According to ωB97X-D3(BJ), the transition state of the gas-phase protolysis TaHCp2Cl2 + HCl → TaCp2Cl3 + H2 (singlet pathway) has a H–H distance of the bond being formed of 0.86 Å and a forming H···H Mayer bond order of 0.56.
At the ωB97X-D3(BJ) level, the transition state of the gas-phase protolysis WHCp2F + HF → WCp2F2 + H2 (singlet pathway) shows a H–H distance of the bond being formed of 1.53 Å and a forming H···H Mayer bond order of 0.00.
At the ωB97X-D3(BJ) level, the reactant complex of the gas-phase reaction MoH2Cp2 + SiF(OH)(OSiH3)2 → MoH(OSiF(OSiH3)2)Cp2 + H2 (singlet; second reactant: a molecular model of a silanol beside a fluoride; surface modeled: silica) shows an interatomic distance for the H-H bond made in the reaction of 1.90 Å and a H–H Mayer bond order (bond formed in the reaction) of 0.00.
According to ωB97X-D3(BJ), the transition state of the gas-phase protolysis MoH2(EtCp)2 + HI → MoH(EtCp)2I + H2 (singlet pathway) has a H–H distance of the bond being formed of 0.78 Å and a forming H···H Mayer bond order of 0.78.
At the ωB97X-D3(BJ) level, the transition state of the gas-phase oxidative addition Ir(Me-amd)(CO) + H2 → IrH2(Me-amd)(CO) (singlet path, step 2 of 2; Me-amd: N,N'-dimethylacetamidinate) shows an interatomic distance for the H–H bond that undergoes cleavage of 0.89 Å, a Mayer index for the H–H bond that undergoes scission of 0.55 and an iridium–hydrogen distance for the bond that the reaction forms of 1.70 Å.